## ZrCu3 [Pmmn]
r2SCAN results
formation enthalpy: -0.13 eV atom⁻¹

## BaNp2F8 [C2/m]
r2SCAN results
formation enthalpy: -4.18 eV atom⁻¹

## HfPd₂Au₆ [C2/m]
r2SCAN results
formation enthalpy: -0.34 eV atom⁻¹

## K₂CaZnBi₂ [Ibam]
r²SCAN+rVV10 results
formation enthalpy: -0.59 eV atom⁻¹

## Sr₂MgAg₆ [P3̄m1]
r2SCAN results
formation enthalpy: -0.17 eV atom⁻¹

## Y₃Ga [I4̄]
r2SCAN results
formation enthalpy: -0.34 eV atom⁻¹

## ScMg₂Zn₆ [P6/mmm]
r2SCAN results
formation enthalpy: -0.19 eV atom⁻¹

## Fe₃PdSb₈ [P2/m]
r2SCAN results
formation enthalpy: -0.04 eV atom⁻¹

## LaPd₈P₂ [C2/m]
r2SCAN results
formation enthalpy: -0.70 eV atom⁻¹

## LuOsO₄ [P1̄]
r2SCAN results
formation enthalpy: -2.31 eV atom⁻¹

## SnSbSe₃ [P2₁/m]
r²SCAN+rVV10 results
formation enthalpy: -0.33 eV atom⁻¹

## SrRh(PO₄)₂ [C2/m]
r2SCAN results
formation enthalpy: -2.26 eV atom⁻¹

## Tl₃Np₃TiS₈ [R3̄m]
r²SCAN+rVV10 results
formation enthalpy: -1.47 eV atom⁻¹

## Cs₂LiNiCl₆ [P3̄m1]
r²SCAN+U+rVV10 results
formation enthalpy: -1.66 eV atom⁻¹

## NaLi₂PuBr₆ [R3]
r²SCAN+rVV10 results
formation enthalpy: -1.80 eV atom⁻¹

## Pa₂PI₂ [P3̄m1]
r²SCAN+rVV10 results
formation enthalpy: -1.17 eV atom⁻¹

## mullite-type Bi₂Fe₂Ga₂O₉
r²SCAN+U results
formation enthalpy: -1.75 eV atom⁻¹

## Sc₇Mg [I4mm]
r2SCAN results
formation enthalpy: 0.07 eV atom⁻¹

## KGeSb [R3m]
r²SCAN+rVV10 results
formation enthalpy: -0.34 eV atom⁻¹

## La₃Y₂ScTe₆ [C2/m]
r²SCAN+rVV10 results
formation enthalpy: -1.65 eV atom⁻¹

## La₂Pd₄InSn₃ [P4̄m2]
r2SCAN results
formation enthalpy: -0.86 eV atom⁻¹

## TaNiPt [Ama2]
r2SCAN results
formation enthalpy: -0.59 eV atom⁻¹

## Gd₃Ni₅Al₁₉ [Cmcm]
r2SCAN results
formation enthalpy: -0.52 eV atom⁻¹

## LaMn4O(BO3)3 [Cm]
r²SCAN+U results
formation enthalpy: -2.57 eV atom⁻¹

## CuCrSnS4 [Imma]
r2SCAN results
formation enthalpy: -0.72 eV atom⁻¹

## CrTa₃Se₈ [P6̄m2]
r²SCAN+rVV10 results
formation enthalpy: -0.83 eV atom⁻¹

## Ba₇At₂Cl₁₂ [P6̄]
r²SCAN+rVV10 results
formation enthalpy: -2.88 eV atom⁻¹

## La8GeTe4S3 [R-3m]
r²SCAN+rVV10 results
formation enthalpy: -2.00 eV atom⁻¹

## RhIr3Si2 [Pmc21]
r2SCAN results
formation enthalpy: -0.56 eV atom⁻¹

## ZrPtH [P4/nmm]
r2SCAN results
formation enthalpy: -0.91 eV atom⁻¹

## Tl₂PbI₄ [C2/m]
r²SCAN+rVV10 results
formation enthalpy: -0.71 eV atom⁻¹

## C₁₃H₁₁IN₂O₄S [P1̄]
r²SCAN+rVV10 results
formation enthalpy: -0.12 eV atom⁻¹